First-principles data

According to HSE06 on r2SCAN geometries, an O atom (bonded to 1 In, 1 Ga and 1 Zn; 3.26 Å from the defect) at an O vacancy (charge +2; the missing O was bonded to 2 In and 2 Zn; nearest metals Zn at 2.0 Å, In at 2.2 Å, In at 2.5 Å, Zn at 2.6 Å and Ga at 3.1 Å) in amorphous form of InGaZnO4 (remark: such values missed their lab check; a learned potential made the glass; includes a lasting rearrangement of the glass) has a ¹⁷O quadrupole coupling constant (C_Q) of 6.02 MHz.